DFT results

Formula, Space group, System, Method, Remark, Result
gas-phase dissociation NbCl4(NEtMe)⁻ → NbCl3(NEtMe) + Cl⁻, -, -, ωB97M-V//ωB97X-D3(BJ), not checked against measurements, 0 K dissociation energy 2.13 eV
zirconium interstitial in amorphous Ni₅₀Zr₅₀, -, "relaxed from the largest voids, mean over sites", PBEsol on r2SCAN geometries, not checked against measurements; a learned potential made the glass, dissolution energy relative to bulk Zr 0.28 eV; saddle-point energy of the lowest-barrier hop relative to bulk Zr 1.44 eV
Ru(0001) with a (2×2) O adlayer at quarter-monolayer coverage in hcp hollows, -, "band of the symmetric W-F stretch of F bonded to Ru and W (one mode per cell) at the reacting site after the step WF6 → WF5* + F*, 1.0 nm² cell", PBEsol, such values missed their lab check in r2SCAN+rVV10; the product may have lower forms, ω_harm 515 cm-1
"O_i defect in amorphous In-Ga oxide, cation ratio In:Ga = 1:1", -, "at a site where it rests at charge 0 as a peroxide ion, with O bonded to Ga at 1.91 Å, In at 2.38 Å, and O bonded to In at 2.12 Å, In at 2.13 Å", DD-PBE0, "a learned potential made the glass; not checked against measurements, and a related check on crystals missed; a single hole may be bound too weakly; one site in one model", defect correlation energy U_eff -0.84 eV
diamond cubic Si, Fd-3m, "Ga on Si's site next to In on Si's site, net spin 1 μB at charge -1 and 0 μB at charge -2", DD-r2SCAN, the pair isn't bound at some charges; such values missed their lab check, free-to-bound emission linewidth at 0 K (hole capture in charge state -2) 0.15 eV
Cl-terminated Ge(001)-(2×1) except at the reaction site, -, "reaction SnCl2(g) → SnCl2* (addition to dangling bonds; the Sn atom bridges the two sites) at the two atoms of one dimer (bare Ge and bare Ge), 2.56 nm² cell", r2SCAN+rVV10, not checked against measurements, "reaction energy with the separated reactants as the zero of energy, to the product -1.01 eV"
second intermediate of Al-P bond breaking in the aqueous etching of AlP by HBr (modeled with the Al(OH)₂(H₂O)-PH₂ cluster), -, "3 further explicit waters, etchant at 1 mol/L, its parts already together, a path on which the metal first binds the new group; at this point: with the bond whole and a new group other than water on the metal", B3LYP-D4/C-PCM, -, "aluminum–phosphorus separation along the bond to the leaving group 2.658 Å; new Al–Br bond length 2.384 Å; ∠(new bond, bond to LG) 88 degrees"
O diffusion along the coincidence interface of Cu(111) with N-terminated wurtzite AlN(000-1), -, "matched at 13:9 surface cells, rotated by 13.9°, AlN strained by -2.2% and -2.2%", r²SCAN, this method missed its lab check; an idealized interface; the cell's two interfaces act on each other across the thin layer, energy of substitutional O relative to the lowest-energy O configuration there 0.23 eV
amorphous Ga-Zn oxide (Ga:Zn = 1:1), -, "Zn atom (bonded to 4 O at 1.91 to 2.08 Å), defect-free, quenched sample 4", LAK on r2SCAN geometries, such values missed their lab check; a learned potential made the glass, ⁶⁷Zn C_Q 23.0 MHz
amorphous SiO₂ (4.1 F nm⁻²), -, "ligand transfer F* + SiCl(CH3)3 → Cl* + SiF(CH3)3, which hands Cl to a top Si atom (originally bonded to 3 O and 1 F), 1.45 nm² cell", RPBE//r2SCAN+rVV10, "not checked against measurements; one patch of a glass that a learned potential made; the surface is metastable, as it has a lower form", "adsorption energy E_ads prior to reaction, with negative values for exothermic adsorption 0.26 eV; energy of reaction between the separated reactants and the separated products 0.18 eV; energy of reaction from the isolated reactants to the adsorbed products, without desorption 1.53 eV; product desorption energy -1.35 eV"
monoclinic zirconium oxide, P2₁/c, "oxygen vacancy next to zirconium-site tantalum, charge 0, spin 1/2, on the O site with 4 Zr at a mean 2.21 Å, about C1 symmetry", PBEsol on HSE06 geometries, -, spin population summed over all O atoms 0.27 electrons; spin population summed over all Ta atoms 0.46 electrons; spin population summed over all Zr atoms 0.27 electrons
SiHBr3 adsorbed on Si-terminated ZrSi2(021) (axes c < a < b), -, -, detailed balance with unit sticking on rev-vdW-DF2, this method missed its lab check on binding energies, log10 of the desorption rate constant in s⁻¹ at 200 °C 11.9; log10 of the desorption rate constant in s⁻¹ at 300 °C 12.7; log10 of the desorption rate constant in s⁻¹ at 400 °C 13.2